DFT results

Task: estimate the HISS result for the (110) surface plane of MgPtAgGa (F-43m) (4.5 Å thick film).
Answer: calculated VBM–CBM gap 0.0 eV

Q: What does r2SCAN+D3(BJ) give for Hf4PtS10 (C2/m)?
A: The heat of formation is -1.6 eV/atom.

Task: estimate the DFT (PBEsol) result for a thin (311)-oriented layer of Li2O (t ≈ 14 Å, outermost Li atoms replaced with Na).
Answer: VBM depth below vacuum 2.9 eV

Q: What does DFT (PBEsol) give for InAlPAs (Pmm2)?
A: The heat of formation is -0.3 eV/atom.

Task: estimate the hybrid DFT (HSE06) result for Si substituting for C (next to 3 Hf, 1 Nb and 2 Ta) in Hf3Ta4NbC8 (P2/m) (1 in 16) (remark: doubtful: it includes the strain energy of another functional's geometry).
Answer: substitution energy 4.0 eV

Q: What does HSE03 give for a neutral S vacancy (site 1 of 3) in Y6BS5 (C2/m) (36-atom cell)?
A: The D(E) averaged from about 0.4 eV below to about 0.4 eV above EF is 0.297 states/eV per atom.

Task: estimate the DFT (r2SCAN) result for a thin (110)-oriented layer of Ti2MoMn3 (t ≈ 8 Å, outermost Mn atoms replaced with Re).
Answer: vacuum work function 5.0 eV

Q: What does r2SCAN+D3(BJ)-ATM give for the (10-11) surface plane of Ir2PdSn4 (R-3m) (10.8 Å thick film)?
A: The vacuum work function is 4.4 eV.

Q: What does hybrid DFT (HSE06) give for TeSO4 (Ima2)?
A: The volume per atom is 15 Å^3/atom.

Q: What does DFT (r2SCAN) give for the (11-20) surface plane of rock-salt SnTe (Fm-3m) (8.9 Å thick film) (remark: doubtful: it includes the strain energy of another functional's geometry)?
A: The E_surf is 0.2 J/m².

Task: estimate the DFT (PBEsol) result for NiCuAl (Cmcm).
Answer: lowest optical-branch frequency at the BZ center (negative for an imaginary mode) 90.95 cm-1

Task: estimate the hybrid DFT (HSE06) result for the (10-10) surface of Nb2CoAl3 (P63/mmc) (8.9 Å film) (remark: doubtful: it includes the strain energy of another functional's geometry).
Answer: E_surf 2.1 J/m²

Task: estimate the DFT-LDA result for the (311) surface plane of bcc Ta (6.4 Å thick film).
Answer: D(E) averaged from about 0.2 eV below to about 0.2 eV above EF 1.303 states/eV per atom

Q: What does OFR2 give for KGaTe2 (C2/m)?
A: The calculated VBM–CBM gap is 0.0 eV.

Task: estimate the PBEsol+DMFT result for a neutral Pt vacancy (site 4 of 4) in Ta2Pt9Ni (P4/mmm) (24-atom cell).
Answer: highest long-lived on-site d-electron moment in the paramagnetic (PM) phase 0.845 μB and max. instantaneous d moment 1.076 μB

Task: estimate the DFT-LDA result for a sheet of HfSnS2Te2 (P2/m) (2 layers).
Answer: calculated VBM–CBM gap 0.0 eV